Computed values

compound, case, method, remark, ¹⁷O QCC (C_Q) [MHz]
amorphous InGaZnO4, "O atom (bonded to 4 Zn at 1.89 to 2.00 Å), defect-free, quenched sample 1", r2SCAN with semicore states, such values missed their lab check; a learned potential made the glass, -2.38